formula & symmetry & method & principal EFG component V$_{zz}$ at the Ca site [×10²¹ V/m²] & asymmetry parameter η of the Ca EFG tensor & abs(C$_{Q}$) for Ca [MHz] & highest ν$_{NQR}$(Ca) [MHz] & principal EFG component V$_{zz}$ at the Mn site [×10²¹ V/m²] & asymmetry parameter η of the Mn EFG tensor \\
\hline
CaZn$_{2}$MnF$_{8}$ & I$\bar{4}$ & r2SCAN+U & -0.46 & 0.00 & 0.453 & 0.097 & 0.022 & 0.00 \\